Simulation summary

We ran PBE0-D3(BJ)//ωB97X-D3(BJ) on the gas-phase dissociation TeCl → Te + Cl (remark: not checked against measurements) and found that its energy required to break the bond at T = 0 K is 2.72 eV. We ran B2GP-PLYP-D3(BJ)//ωB97X-D3(BJ) on the unimolecular decomposition of C₂F₅COF(g) to CF₃CFCFO(g) and F(g) (parent molecule: pentafluoropropionyl fluoride) (remark: not checked against measurements) and found that its energy required to break the bond at T = 0 K is 4.52 eV.